When P on N's site next to a vacancy of N in wurtzite GaN [P63mc] (charge 0, spin 1/2, about Cs symmetry, nucleus: Ga with 2 N at 1.96 Å, 1 P at 2.26 Å and 1 Ga at 2.65 Å, 3.15 Å from the atom with the most spin) is calculated with DD-PBE0 on HSE06 geometries (remark: the isotropic part lacks core polarization), the Fermi contact term for ⁶⁹Ga is 983 MHz and the b(⁶⁹Ga) (axial hf term, A∥ = a + 2b) is 32.8 MHz.